Computed values

Within transition-state theory on HSE06-D3(BJ)//r2SCAN+rVV10, the reaction [C7H5O2]* + MoCl5 → Cl* + [C7H5O2]MoCl4 at a full inhibitor layer of benzoic acid (bound by PhCOOH + NH2* → C7H5O2* + NH3; 4.3 per nm²) on a-Si$_{3}$N$_{4}$ with 4.3 NH$_{2}$/nm² and 4.3 NH/nm² (at a gas pressure of 10 Pa, in a 1.16 nm² simulation cell) (remark: not checked against measurements; from a constrained structure, not a true saddle; its edge-sharing tetrahedra may be unusually reactive; its electronic state is in doubt; one patch of a glass that a learned potential made; the final products' energy is unknown; the slab has a lower form; with estimated vibrations) is found to have a common logarithm of the net per-site reaction rate in s⁻¹ at 250 °C, competition from other reactions ignored of -38.0, a common logarithm of the net per-site reaction rate in s⁻¹ at 400 °C, competition from other reactions ignored of -30.0 and a common logarithm of the net per-site reaction rate in s⁻¹ at 550 °C, competition from other reactions ignored of -24.9. The reaction O-H* + MoCp2H2 → O-MoH(C5H5)2* + H2 (MoCp2H2 = bis(cyclopentadienyl)dihydridomolybdenum) on a-Al$_{2}$O$_{3}$ with a surface OH coverage of 7.2 per nm² (at a gas pressure of 10 Pa, in a 1.11 nm² simulation cell) was studied in transition-state theory on rev-vdW-DF2//r2SCAN+rVV10 (remark: this method missed its lab check on sticking probabilities; one patch of a glass that a learned potential made; the slab has a lower form; with estimated vibrations), where its common logarithm of the net per-site reaction rate in s⁻¹ at 150 °C, competition from other reactions ignored equals -17.3, its common logarithm of the net per-site reaction rate in s⁻¹ at 250 °C, competition from other reactions ignored equals -14.2, its common logarithm of the net per-site reaction rate in s⁻¹ at 350 °C, competition from other reactions ignored equals -12.0 and its common logarithm of the net per-site reaction rate in s⁻¹ at 450 °C, competition from other reactions ignored equals -10.4. The reaction MoO2Cl2 → MoO2Cl* + Cl* on bare cubic TaN(100), distorted (at a gas pressure of 10 Pa, in a 1.54 nm² simulation cell) was studied in transition-state theory on r2SCAN+rVV10 (remark: this method missed its lab check on sticking probabilities; a higher saddle may lie on the way; a structure isn't fully relaxed; the ideal slab's distortion is peculiar to this cell; the product can fall back, so it assumes a further step that takes 1 s; the product is barely a minimum; the saddle may be that of another motion), where its common logarithm of the net per-site reaction rate in s⁻¹ at 150 °C, competition from other reactions ignored equals -9.2, its common logarithm of the net per-site reaction rate in s⁻¹ at 250 °C, competition from other reactions ignored equals -7.4, its common logarithm of the net per-site reaction rate in s⁻¹ at 350 °C, competition from other reactions ignored equals -6.1 and its common logarithm of the net per-site reaction rate in s⁻¹ at 450 °C, competition from other reactions ignored equals -5.2. Within transition-state theory on rev-vdW-DF2//r2SCAN+rVV10, the reaction O-[C4H12NSi]* + Hf(MeCp)2Me(OMe) → O-Hf(MeCp)2(OMe)* + [C4H12NSi]Me (Hf(MeCp)2Me(OMe) = methoxo(methyl)bis(methylcyclopentadienyl)hafnium) at a full inhibitor layer of bis(dimethylamino)dimethylsilane (bound by SiMe2(NMe2)2 + H* → SiC4H12N* + C2H7N; 2.1 per nm²), less one molecule per cell, on amorphous SiO2 with 4.1 OH per nm² (1.45 nm² cell, gas at 10 Pa) (remark: not checked against measurements; a higher saddle may lie on the way; from a constrained structure, not a true saddle; one patch of a glass that a learned potential made; the reference layer relaxed to a lower form; the slab has a lower form; with estimated vibrations) is found to have a common logarithm of the net per-site reaction rate in s⁻¹ at 150 °C, competition from other reactions ignored of -30.3, a common logarithm of the net per-site reaction rate in s⁻¹ at 250 °C, competition from other reactions ignored of -25.2 and a common logarithm of the net per-site reaction rate in s⁻¹ at 350 °C, competition from other reactions ignored of -21.8. Within transition-state theory on rev-vdW-DF2//r2SCAN+rVV10, the reaction thiophene → C4H3S* + H* (by C-H scission, with the H going to the surface's N) on bare TiN(100) (1.16 nm² cell, gas at 10 Pa) (remark: this method missed its lab check on sticking probabilities; its electronic state is in doubt; the product can fall back, so it assumes a further step that takes 1 s; with estimated vibrations) is found to have a common logarithm of the net per-site reaction rate in s⁻¹ at 150 °C, competition from other reactions ignored of -16.9, a common logarithm of the net per-site reaction rate in s⁻¹ at 250 °C, competition from other reactions ignored of -16.2, a common logarithm of the net per-site reaction rate in s⁻¹ at 350 °C, competition from other reactions ignored of -15.7 and a common logarithm of the net per-site reaction rate in s⁻¹ at 450 °C, competition from other reactions ignored of -15.3. The reaction O-[C3H9Si]* + MoO2Cl2 → O-MoOCl2(O[C3H9Si])* at a full inhibitor layer of (dimethylamino)trimethylsilane (bound by SiMe3(NMe2) + H* → SiC3H9* + C2H7N; 2.5 per nm²) on a-HfO$_{2}$ with a surface OH coverage of 6.7 per nm² (at a gas pressure of 10 Pa, in a 1.19 nm² simulation cell) was studied in transition-state theory on r2SCAN+rVV10 (remark: not checked against measurements; an unconfirmed saddle; one patch of a glass that a learned potential made; the product can fall back, so it assumes a further step that takes 1 s; with estimated vibrations), where its common logarithm of the net per-site reaction rate in s⁻¹ at 250 °C, competition from other reactions ignored equals -4.4, its common logarithm of the net per-site reaction rate in s⁻¹ at 400 °C, competition from other reactions ignored equals -6.3 and its common logarithm of the net per-site reaction rate in s⁻¹ at 550 °C, competition from other reactions ignored equals -7.7. The reaction Ru(EtCp)2 → Ru(EtCp)* + EtCp* (Ru(EtCp)2 = bis(ethylcyclopentadienyl)ruthenium) at a full inhibitor layer of butanal (bound by butanal → C4H7O* + ½ H2; 5.9 per nm²) on bare Mo(110) surface (at a gas pressure of 10 Pa, in a 1.54 nm² simulation cell) was studied in transition-state theory on r2SCAN+rVV10 (remark: not checked against measurements; a structure isn't fully relaxed; from a constrained structure, not a true saddle; the final products' energy is unknown; with estimated vibrations), where its common logarithm of the net per-site reaction rate in s⁻¹ at 150 °C, competition from other reactions ignored equals -96.2, its common logarithm of the net per-site reaction rate in s⁻¹ at 250 °C, competition from other reactions ignored equals -78.1 and its common logarithm of the net per-site reaction rate in s⁻¹ at 350 °C, competition from other reactions ignored equals -65.8. Within transition-state theory on rev-vdW-DF2//r2SCAN+rVV10, the reaction MoOCl4* + H2 → MoHCl4(OH)* on amorphous Ta$_{2}$O$_{5}$ substrate (OH coverage 4.7 nm⁻²) bearing the MoCl$_{4}$* and Cl* fragments of MoCl$_{5}$ in a relaxed configuration where Mo has pulled one O off the surface (at a gas pressure of 10 Pa, in a 1.27 nm² simulation cell) (remark: not checked against measurements; a higher saddle may lie on the way; one patch of a glass that a learned potential made; the precursor's own reaction is doubtful; the product can fall back, so it assumes a further step that takes 1 s; the reference surface relaxed to a lower form; the slab has a lower form; with estimated vibrations) is found to have a common logarithm of the net per-site reaction rate in s⁻¹ at 150 °C, competition from other reactions ignored of -23.0, a common logarithm of the net per-site reaction rate in s⁻¹ at 250 °C, competition from other reactions ignored of -20.9, a common logarithm of the net per-site reaction rate in s⁻¹ at 350 °C, competition from other reactions ignored of -19.4 and a common logarithm of the net per-site reaction rate in s⁻¹ at 450 °C, competition from other reactions ignored of -18.4. The reaction Hf(NMe2)4 → C8H23HfN4* + H* (by C-H scission; Hf(NMe2)4 = tetrakis(dimethylamido)hafnium) at a full inhibitor layer of ethanethiol (bound by EtSH → C2H5S* + ½ H2; 6.1 per nm²), less one molecule per cell, on bare W(110) surface (at a gas pressure of 10 Pa, in a 1.48 nm² simulation cell) was studied in transition-state theory on rev-vdW-DF2//r2SCAN+rVV10 (remark: not checked against measurements; assumes that the H is carried off; the inhibitors move aside, over an unknown barrier; with estimated vibrations), where its common logarithm of the net per-site reaction rate in s⁻¹ at 150 °C, competition from other reactions ignored equals -12.6, its common logarithm of the net per-site reaction rate in s⁻¹ at 250 °C, competition from other reactions ignored equals -11.5 and its common logarithm of the net per-site reaction rate in s⁻¹ at 350 °C, competition from other reactions ignored equals -10.7. The reaction Ru(tmm)(CO)3 → Ru(tmm)(CO)2* + CO* (Ru(tmm)(CO)3 = tricarbonyl(trimethylenemethane)ruthenium) at a full inhibitor layer of acetic acid (bound by AcOH → C2H3O2* + H*; 3.2 per nm²), less one molecule per cell, on bare C54-TiSi2(001) (1.57 nm² cell, gas at 10 Pa) was studied in transition-state theory on optB88-vdW//r2SCAN+rVV10 (remark: not checked against measurements; a spectator ligand has slipped on or left its metal; from a constrained structure, not a true saddle; its electronic state is in doubt; the product can fall back, so it assumes a further step that takes 1 s; the slab has a lower form; with estimated vibrations), where its common logarithm of the net per-site reaction rate in s⁻¹ at 150 °C, competition from other reactions ignored equals -11.3, its common logarithm of the net per-site reaction rate in s⁻¹ at 250 °C, competition from other reactions ignored equals -12.1 and its common logarithm of the net per-site reaction rate in s⁻¹ at 350 °C, competition from other reactions ignored equals -12.6. The reaction Hf(NMe2)4 → C8H23HfN4* + H* (by C-H scission; Hf(NMe2)4 = tetrakis(dimethylamido)hafnium) at a full inhibitor layer of acetic acid (bound by AcOH → C2H3O2* + ½ H2; 6.7 per nm²), less one molecule per cell, on bare Cu(111) surface (at a gas pressure of 10 Pa, in a 1.48 nm² simulation cell) was studied in transition-state theory on r2SCAN+rVV10 (remark: not checked against measurements; a product has no bond to the surface, and might desorb; assumes that the H is carried off; with estimated vibrations), where its common logarithm of the net per-site reaction rate in s⁻¹ at 150 °C, competition from other reactions ignored equals -9.0, its common logarithm of the net per-site reaction rate in s⁻¹ at 250 °C, competition from other reactions ignored equals -8.3 and its common logarithm of the net per-site reaction rate in s⁻¹ at 350 °C, competition from other reactions ignored equals -7.8. The reaction [C2H3O2]* + Ru(tmm)(CO)3 → [C2H3O2]Ru(tmm)(CO)2* + CO (Ru(tmm)(CO)3 = tricarbonyl(trimethylenemethane)ruthenium) at a full inhibitor layer of acetic acid (bound by AcOH → C2H3O2* + ½ H2; 7.6 per nm²) on bare Ru(0001) surface (at a gas pressure of 10 Pa, in a 1.57 nm² simulation cell) was studied in transition-state theory on rev-vdW-DF2//r2SCAN+rVV10 (remark: not checked against measurements; an unconfirmed saddle; with estimated vibrations), where its common logarithm of the net per-site reaction rate in s⁻¹ at 150 °C, competition from other reactions ignored equals -25.5, its common logarithm of the net per-site reaction rate in s⁻¹ at 250 °C, competition from other reactions ignored equals -20.9 and its common logarithm of the net per-site reaction rate in s⁻¹ at 350 °C, competition from other reactions ignored equals -17.7. Within transition-state theory on optB88-vdW//r2SCAN+rVV10, the reaction RuCp2 → Ru(C5H5)* + C5H5* (RuCp2 = bis(cyclopentadienyl)ruthenium) on Cu$_{2}$O(100) model of the Cu native oxide, with 5.6 bridging OH sites per nm² (at a gas pressure of 10 Pa, in a 1.43 nm² simulation cell) (remark: r2SCAN+rVV10 missed its lab check on sticking probabilities; the product can fall back, so it assumes a further step that takes 1 s; with estimated vibrations) is found to have a common logarithm of the net per-site reaction rate in s⁻¹ at 150 °C, competition from other reactions ignored of -32.3, a common logarithm of the net per-site reaction rate in s⁻¹ at 250 °C, competition from other reactions ignored of -28.6, a common logarithm of the net per-site reaction rate in s⁻¹ at 350 °C, competition from other reactions ignored of -26.1 and a common logarithm of the net per-site reaction rate in s⁻¹ at 450 °C, competition from other reactions ignored of -24.2.